| crystal | case | theory | remark | result |
|---|---|---|---|---|
| melt-quenched amorphous Al₂O₃-ZrO₂-Nb₂O₅ (46.2 mol% Al₂O₃ and 5.3 mol% Nb₂O₅, balance ZrO₂) | - | r2SCAN+rVV10 | a learned potential made the glass | average Al Born effective charge Z* 2.96 e; average Nb Born effective charge Z* 5.28 e; average O Born effective charge Z* -2.16 e; average Zr Born effective charge Z* 4.82 e |
| melt-quenched amorphous Sn₀.₅₅Zn₀.₄₅O₁.₅₅ | - | r2SCAN+rVV10 | a learned potential made the glass | average O Born effective charge Z* -2.08 e; average Sn Born effective charge Z* 4.03 e; average Zn Born effective charge Z* 2.23 e |
| melt-quenched amorphous B₀.₅Y₀.₃₂Al₀.₁₈O₁.₀₉N₀.₂₇ | - | r2SCAN+rVV10 | a learned potential made the glass | specific heat capacity in the harmonic approximation at 500 K 0.777 J/(g K); specific heat capacity in the harmonic approximation at 600 K 0.825 J/(g K) |
| amorphous Si3N4 | I on N's site, mean over sites | HSE | this method missed its lab check in oxides; a learned potential made the glass; only 3 of 6 sites gave a value | E_t − E_V, vertical transition +2 → +1 2.92 eV; energy separation from the vertical +2 → +1 level up to the conduction band edge 1.25 eV; E_t − E_V, vertical transition -1 → 0 1.08 eV; energy separation from the vertical -1 → 0 level up to the conduction band edge 3.20 eV |
| melt-quenched amorphous S₅₀As₃₃Ag₁₇ | - | r2SCAN+rVV10 | a learned potential made the glass | density ρ 4.258 g/cm³; tensile modulus 27.932 GPa; ⟨CN⟩ 3.160; mean bond length ⟨d⟩ 2.446 Å; formation energy E_f -0.059 eV atom⁻¹ |
| melt-quenched amorphous Si₀.₇₂Al₀.₂₈O₀.₉₉N₀.₅₈ | - | r2SCAN+rVV10 | a learned potential made the glass; this method failed its lab check; its conductivities tend to be low | thermal conductivity at 600 K from Allen-Feldman theory 1.42 W/m-K |
| a-Fe₄₁Co₃₈P₂₁ | - | r²SCAN | a learned potential made the glass | density ρ 7.574 g/cm³; ⟨CN⟩ 12.18; mean bond length ⟨d⟩ 2.526 Å; formation energy E_f -0.143 eV atom⁻¹ |
| a-Ni₅₃Fe₁₇Co₁₆B₁₄ | - | r²SCAN | a learned potential made the glass; some cells are partly ordered | specific heat capacity in the harmonic approximation at 100 K 0.237 J/(g K); specific heat capacity in the harmonic approximation at 150 K 0.326 J/(g K); specific heat capacity in the harmonic approximation at 200 K 0.376 J/(g K); specific heat capacity in the harmonic approximation at 250 K 0.407 J/(g K); specific heat capacity in the harmonic approximation at 300 K 0.427 J/(g K); specific heat capacity in the harmonic approximation at 400 K 0.449 J/(g K) |